Simulation summary

r2SCAN meta-GGA run on Cu1 Ga4 Pd1 Sr2 [Amm2] finished: imaginary dielectric function ε2 (interband only) at 0.5 eV = 66, imaginary dielectric function ε2 (interband only) at 0.75 eV = 41, imaginary dielectric function ε2 (interband only) at 1 eV = 30, imaginary dielectric function ε2 (interband only) at 1.25 eV = 23, imaginary dielectric function ε2 (interband only) at 1.5 eV = 19, imaginary dielectric function ε2 (interband only) at 2 eV = 11
r2SCAN meta-GGA run on In1 Mg2 Sn3 [Cmmm] finished: imaginary dielectric function ε2 (interband only) at 0.5 eV = 132, imaginary dielectric function ε2 (interband only) at 0.75 eV = 78, imaginary dielectric function ε2 (interband only) at 1 eV = 51, imaginary dielectric function ε2 (interband only) at 1.25 eV = 41, imaginary dielectric function ε2 (interband only) at 1.5 eV = 34, imaginary dielectric function ε2 (interband only) at 2 eV = 18